Calculated properties

compound & case & functional & remark & vertical 0→+1 CTL above the VBM of o-HfO₂ [eV] & reorganisation energy released in charge state +1 after vertical charge transition from 0 [eV] & configuration-coordinate difference ΔQ between the +1 and 0 charge states [amu^½ Å] \\
\hline
interstitial H near the interface of orthorhombic HfO2(100) on amorphous Al2O3 & 3.5 Å into the amorphous Al2O3 from interface 1, bonded to 1 O at charge +1, bonded to 2 Al at charge -1 & HSE06 hybrid DFT & one site in one model; a metastable level; its depth differs with its charge; this method missed its lab check; includes rebonding & 0.57 & 5.20 & 8.2 \\